{"compound": "Zr2Al2O7 with an amorphous structure", "system": "one H2 molecule, at one cell's bottleneck, in a ring of 3 Al, 1 Zr and 4 O atoms, centred 1.64 Å from the nearest atom of the undisturbed glass, closest contact H to O 1.76 Å, at the transition state", "method": "r2SCAN+rVV10", "remark": "a learned potential made the glass; for the intact gas, which may also react with the glass; a lower path may be missing", "total Bader charge of the molecule [e]": -0.06, "molecular bond length [Å]": 0.759, "displacement of the most displaced atom of the amorphous host [Å]": 0.51, "deformation energy of the glass [eV]": 0.78}